Within r2SCAN + a Boltzmann size-effect model, L12 Au3Cu (averaged over orientations, single crystal with fully diffuse surfaces) (remark: not checked against measurements; its bulk resistivity comes from a calculation that missed its lab check) is found to have a thin-film resistivity at 295 K (5 nm thick) of 14.1 μΩ cm, a thin-film resistivity at 295 K (10 nm thick) of 9.85 μΩ cm, a thin-film resistivity at 295 K (20 nm thick) of 7.46 μΩ cm and a thin-film resistivity at 295 K (50 nm thick) of 5.90 μΩ cm. A Ga atom (bonded to 5 O; 3.98 Å from the defect) at interstitial H (charge -1; as H on metal; nearest metals Zn at 1.8 Å, In at 1.9 Å, Zn at 2.5 Å, In at 3.4 Å and Zn at 3.5 Å) in a-InGaZnO4 (cooling rate 3 K/ps) was studied in r2SCAN (remark: not checked against measurements; a learned potential made the glass; usually not the lowest form at this charge; includes a lasting rearrangement of the glass; without the cell's charged background, about 0.2 eV higher per unit of positive charge; with the core hole its sign may differ), where its initial-state Ga 1s binding-energy shift (relative to its element's mean in the defect-free film) equals -0.11 eV and its initial-state Ga 1s binding-energy shift (relative to the same atom without the defect) equals -0.14 eV. Within r2SCAN, a Zn atom (bonded to 3 O and 1 H; to 4 O without the defect; 1.74 Å from the defect) at an O vacancy holding one H (charge -1; as H on metal; the missing O was bonded to 1 Ga and 2 Zn; nearest metals Ga at 1.9 Å, Zn at 2.0 Å, Zn at 2.5 Å, Zn at 3.5 Å and Zn at 3.6 Å) in a-In–Ga–Zn–O with cation ratio In:Ga:Zn = 1:1:4 (remark: not checked against measurements; a learned potential made the glass; metals trap two of the electrons, and in HSE06 such forms are almost never as stable as charge +1; includes a lasting rearrangement of the glass; without the cell's charged background, about 0.2 eV higher per unit of positive charge; with the core hole its sign may differ) is found to have an initial-state Zn 1s binding-energy shift (relative to its element's mean in the defect-free film) of 0.62 eV and an initial-state Zn 1s binding-energy shift (relative to the same atom without the defect) of 0.93 eV. A complex of a N self-interstitial and a H interstitial defect (N_{i}–H_{i}) in wurtzite GaN in #186 (charge +1, spin 1/2, about C1 symmetry, nucleus: Ga with 4 N at 1.95 to 1.97 Å, 2.91 Å from the atom with the most spin) was studied in DD-PBE0 on HSE06 geometries (remark: the isotropic part lacks core polarization), where its isotropic ⁶⁹Ga hyperfine coupling a equals -12.5 MHz and its axial ⁶⁹Ga hyperfine coupling b (A∥ = a + 2b) equals 0.85 MHz.